PBE0-D3(BJ) run on gaseous Al(SiCl3)Cl2 finished: Al-Si bond length (central atom to ligand) = 2.432 Å, Al-Cl bond length (central atom to ligand) = 2.077 Å, IAO atomic charge at the Al centre = 0.79 e, QTAIM atomic charge q(Al) at the central atom = 2.24 e
PBE0-D3(BJ)//ωB97X-D3(BJ) run on gas-phase dissociative ionization e⁻ + SnH3(vinyl) → SnH3⁺ + C2H3 + 2 e⁻ (remark: not checked against measurements) finished: thermochemical threshold at 0 K = 10.75 eV
PBEsol on rescaled r²SCAN geometries run on Rh (Fm-3m), substrate-free layer, 1.1 nm thick, parallel to the (111) plane, slab of 5 atomic layers, ordered O adlayer (8 atoms/nm²) on the top surface (remark: functionals differ widely on its moments) finished: density of states at the Fermi energy per conductor atom = 1.27 states/(eV atom)
r2SCAN run on H interstitial in amorphous Ga2O3, avg. over O positions bonded to 3 Ga (remark: a learned potential made the glass; not checked against measurements) finished: ΔE_site relative to the average oxygen site (charge +1) = -0.01 eV
DD-r²SCAN + one-dimensional multiphonon theory with HSE06 coupling run on monoclinic HfO2, yttrium substitutional on hafnium (YHf), total spin moment of 1 μB in the 0 charge state and 0 μB in the -1 charge state (remark: the same atoms are lower as another defect; the carrier changes its orbital on the way; the host also self-traps holes; from an extrapolated curve; near or past the s-wave limit, so it only shows fast capture; such values missed their lab check badly, and real capture can be far faster) finished: hole-capture cross section of the -1 charge state at 300 K, direct multiphonon process = 1.9e-12 cm²
r²SCAN + harmonic transition-state theory run on TiSi2 (Cmcm), interstitial fluorine (F_i) diffusion, transport along [010], the axis of lowest mobility (remark: not checked against measurements; most of the impurity would be trapped at vacancies, so a measured diffusivity would be lower) finished: log₁₀[D(100 °C)/(m² s⁻¹)] = -15.5, log₁₀[D(400 °C)/(m² s⁻¹)] = -11.2, log₁₀[D(800 °C)/(m² s⁻¹)] = -9.2, apparent activation energy of the diffusion coefficient at 400 °C = 0.72 eV, base-10 logarithm of the Arrhenius prefactor for diffusion in m²/s at 400 °C = -5.8
PBEsol run on Cu3Al (Pmmn), antisite disorder, long-range order parameter 0.00, where 1 is ordered and 0 random finished: RMS atomic displacement from lattice sites = 0.08 Å, largest principal strain against the perfect crystal at equal volume (in any cell, uncertain by up to 2 points) = 0.5 %
r2SCAN run on non-crystalline Ga-Zn oxide of metal composition Ga:Zn = 1:1, H atom (of a hydroxyl; nearest O at 0.974 and 1.91 Å; its O has Ga at 1.97 Å (which has 5 O), Zn at 2.04 Å (5 O)) at interstitial H (charge -1; as a hydroxyl; nearest metals Ga at 2.4 Å, Zn at 2.4 Å, Ga at 2.7 Å, Ga at 2.8 Å and Ga at 2.8 Å) (remark: such values missed their lab check, which had only other elements; a learned potential made the glass; metals trap two of the electrons, and in HSE06 such forms are almost never as stable as charge +1; includes a lasting rearrangement of the glass) finished: nuclear quadrupole coupling constant C_Q of ²H = 0.259 MHz, electric field gradient asymmetry parameter = 0.10
transition-state theory on r²SCAN+rVV10 run on H-Si(100) surface (2×1, 1 H on each dimer atom), etch step (*O)(*Si)(*SiH)SiH + HCl(g) → (*O)(*SiH)SiHCl + *SiH (HCl breaking the Si-Si back bond; O inserted in one of its back bonds), 1.18 nm² supercell (remark: this method missed its lab check on barriers) finished: log10 of the rate of passage through the TS in s⁻¹ per free site from the gas-phase reactant at 1 Torr and 25 °C = -19.5, log10 of the rate of passage through the TS in s⁻¹ per free site from the gas-phase reactant at 1 Torr and 250 °C = -9.9, log10 of the rate of passage through the TS in s⁻¹ per free site from the gas-phase reactant at 1 Torr and 600 °C = -4.7, decadic logarithm of the barrier-crossing rate constant in s⁻¹ from the adsorbed state at 25 °C = -12.8, decadic logarithm of the barrier-crossing rate constant in s⁻¹ from the adsorbed state at 250 °C = -2.3
r²SCAN+rVV10 + spin-orbit coupling run on Mo-site Ge in free-standing 2H-MoS2 single layer (remark: such values missed their lab check) finished: ε(1+/0) − E_v = 0.05 eV, E_c − ε(1+/0) = 1.68 eV, vacuum-referenced (+1/0) charge transition level = -6.07 eV, ε(0/1-) − E_v = 0.90 eV, E_c − ε(0/1-) = 0.83 eV, vacuum-referenced (0/-1) charge transition level = -5.23 eV
LDA on r²SCAN geometries run on InSb (F-43m), coherent twin boundary with (111) as the twin plane, rotation twin, +2% biaxial in-plane strain (tension positive) finished: potential energy offset for electrons across the fault, cation-face side minus anion-face side = 0.005 eV
r2SCAN run on TiC (Fm-3m), B bound to the C vacancy, B coordinated by 6 Ti (remark: rough, from a coarse k-mesh) finished: defect relaxation volume = 1.8 Å^3
HSE06 ΔSCF run on amorphous Al2O3 on amorphous InGaZn4O7, Ga atom (bonded to 5 O at 1.79 to 2.21 Å; 1.0 Å into the amorphous InGaZn4O7 from the interface) in a stack (remark: atoms' shifts narrowly missed their lab check; one small model of the interface) finished: Ga 2p CLS vs. mean BE inside a-InGaZn4O7 = -0.20 eV
scalar-relativistic ωB97M-V run on single gas-phase pair of neutral Mg and As atoms, energies in the center-of-mass system, collision at zero impact parameter, lowest state found (remark: not checked against measurements) finished: r_min(E = 1 eV) = 1.987 Å, r_min(E = 3 eV) = 1.803 Å, r_min(E = 10 eV) = 1.526 Å, r_min(E = 30 eV) = 1.207 Å, r_min(E = 100 eV) = 0.904 Å, r_min(E = 300 eV) = 0.685 Å
LAK on r²SCAN geometries run on amorphous InGaZnO4, O atom (bonded to 3 In; 2.46 Å from the defect) at an O vacancy (charge +2; the missing O was bonded to 3 In and 1 Ga; nearest metals In at 2.1 Å, Ga at 2.3 Å, In at 2.5 Å, In at 3.0 Å and Ga at 3.3 Å) (remark: such values missed their lab check; a learned potential made the glass; includes a lasting rearrangement of the glass) finished: ¹⁷O C_Q = 6.06 MHz
r²SCAN-D4//PBE0-D3(BJ) run on the gas-phase reaction Co(acac)(C2H4)2 → Co(C2H4)2 + acac, acac: acetylacetonato (remark: not checked against measurements; a ground state's spin is unsure) finished: bond dissociation enthalpy (BDE) at 298 K = 330.5 kJ mol⁻¹
CCSD(T)//ωB97X-D3(BJ) run on vapor-phase ligand metathesis of NbF5 with Al(CH3)2Cl giving NbClF4 and Al(CH3)2F (remark: not checked against measurements) finished: ΔH of reaction at 298 K = 1.7 kJ mol⁻¹
r²SCAN+rVV10 run on wz-AlN:Mg,Sn with 12.5% Mg and 12.5% Sn as percentages of all cation sites, zero pressure, single Al36Mg6Sn6N48 SQS realization, uniform (no nucleation or domain walls) switching through the layered hexagonal structure finished: V‡ per cation site = 21.08 Å^3, axial ratio c/a of the saddle-point configuration = 1.282, computed band gap (at the transition state) = 2.2 eV
ωB97M-V//ωB97X-D3(BJ) run on gaseous MoCl2Br2, name: dibromodichloromolybdenum finished: cation relaxation energy (E_relaxed − E_neutral geometry) = -0.17 eV, energy of the optimised anion relative to the vertically formed anion = -0.78 eV
rev-vdW-DF2 run on clean (0001) surface of ruthenium, band of the antisymmetric deformation of CH3 bonded to three Ru (the higher in wavenumber of 2 such; one mode per cell) at the reacting site before the step Me* + H* → CH4 (earlier: CH4 dissociates at a bond to H), 1.0 nm² supercell (remark: such values missed their lab check in r2SCAN+rVV10) finished: ω_harm = 1306 1/cm
HSE06-D3(BJ)//r²SCAN+rVV10 run on otherwise clean 1 ML Ge/Si(001)-(2×1), reaction GeH3* → GeH2* + H* (decomposition of an adsorbed fragment; the group's H moves to a surface Ge atom that is three or more bonds from its site, and its Ge atom bonds to a surface Ge atom that is two bonds from its site) at the two atoms of one dimer (Ge-GeH3 and Ge-H), surface cell area 2.36 nm² (remark: r2SCAN+rVV10 missed its lab check on barriers; a state with two lone dangling bonds may have a lower, spin-polarized form) finished: E_act = 1.18 eV, reverse barrier height E_b,rev = 1.16 eV
transition-state theory on rev-vdW-DF2//r²SCAN+rVV10 run on bare (100) face of TiN, reaction [C5H7O2]* + Ru(EtCp)2 → EtCp* + [C5H7O2]Ru(EtCp)* (Ru(EtCp)2 = bis(ethylcyclopentadienyl)ruthenium) at a full inhibitor layer of acetylacetone (enol) (bound by Hacac → C5H7O2* + ½ H2; 3.4 per nm²), 10 Pa gas pressure, 1.78 nm² cell (remark: not checked against measurements; a structure isn't fully relaxed; a surface atom is drawn up, over an unknown barrier; from a constrained structure, not a true saddle; its electronic state is in doubt; the final products' energy is unknown; with estimated vibrations) finished: log10(r_net / s⁻¹) per site at 150 °C, competing reactions neglected = -90.2, log10(r_net / s⁻¹) per site at 250 °C, competing reactions neglected = -73.1, log10(r_net / s⁻¹) per site at 350 °C, competing reactions neglected = -61.5
rev-vdW-DF2 run on SiO2(101) (α-cristobalite, 4.9 single Si-OH/nm²), ordered monolayer of the silanetriol C11H26O3Si (O-H* + R-Si(OH)3 → O-Si(OH)2R* + H2O, R = undecyl), grafting density 4.9 molecules/nm², 2 per simulation cell (remark: this kind of calculation missed its lab check; such changes were mostly too negative; the silanes aren't cross-linked) finished: coating-induced vacuum level shift without band bending = -0.11 eV
rev-vdW-DF2 run on AlClI2 on the Al/Sc-terminated (111) surface of Al3Sc (remark: this method missed its lab check on binding energies) finished: adsorption free energy in the harmonic approximation at 200 °C and 10 Pa = -1.00 eV, adsorption free energy in the harmonic approximation at 300 °C and 10 Pa = -0.73 eV, adsorption free energy in the harmonic approximation at 400 °C and 10 Pa = -0.47 eV